[PET-MAD-S 1.6 (machine-learned potential)] Al1 Ga1 P3 Tl1 in Imm2, no. 44: VRH shear modulus G = 39.45 GPa, isotropic Young's modulus in the Voigt–Reuss–Hill (VRH) scheme = 100.3 GPa, Poisson's ratio (Voigt–Reuss–Hill average) = 0.271, longitudinal sound speed in the polycrystalline material = 5.098 km/s, polycrystalline transverse sound velocity = 2.858 km/s, θD from elastic constants = 335.1 K
[HSE06@PBE] ordered AlP0.5As0.5 in R3m, no. 160, -0.75% uniaxial deformation along [11-20]: calculated direct band gap = 2.880 eV